- molybdenite (molybdenum disulfide) (#194), hydrogen interstitial, 2H polytype, lattice parameters from experiment, C3v defect in the +1 charge state: RPBE H–S bond length at the defect 1.372 Å
- α-cristobalite SiO2(101) with 4.9 single silanols per nm², cell's unreacted O-H bonds (6, held in place) around the step O-SiH3* + H2O → O-SiH2(OH)* + H2 (earlier: SiH3(NiPr2) binds at O-H and loses NiPr2 as HNiPr2), 1.6 nm² cell: PBEsol Born charges (remark: not checked against measurements; the product may have lower forms; rough, from few k-points) summed IR stretch intensity (after the step, E ⊥ surface) 41 km/mol